Compound & Symmetry & observed & Method & Result \\
\hline
Al1 O4 Sb1 & Cmmm & - & r²SCAN & energy of formation -2.31 eV per atom \\
KZn(SO4)Br & P4/n & - & r²SCAN & calculated band gap 4.90 eV \\
LiC2O2 & C2/m & - & r²SCAN & energy of formation -1.12 eV per atom \\
Ba2MgMoO6 & Fm-3m & - & the Wannier-Mott model (on r2SCAN's masses and permittivity) & binding energy of the exciton by the Wannier-Mott model 0.531 eV; radius of the exciton by the Wannier-Mott model 3.0 Å \\
Pd1 S1 Sn1 & P2$_1$3 & - & HSE06 & net moment 0.00 μB per atom \\
Li3AlF6 & R-3 & Li3AlF6 (rhomb): formation enthalpy -3376.5 kJ/mol, or -3.4995 eV/atom (298 K) & PBEsol & energy of formation -3.21 eV per atom \\
LuRhO3 & Pnma & - & HSE06 & net moment 0.00 μB per atom \\
Cs2 F6 Ge1 & P$\bar{3}$m1 & Cs2 F6 Ge1 (Fm-3m): density 4.1 g/cm³ (298 K) & r²SCAN & density 4.61 g/cm³; energy above competing phases 6 meV/atom; cohesive energy 4.18 eV/atom \\